First-principles data

## monoclinic Pb3S2I2 [C2/m]
rev-vdW-DF2 results
formation energy: -0.59 eV/atom

## HgCl2 [Cmc21]
r2SCAN+rVV10 results
formation energy: -0.84 eV/atom
lab value: HgCl2 (HgCl2 type, Pnma): formation enthalpy = -55 kcal/mol (298 K)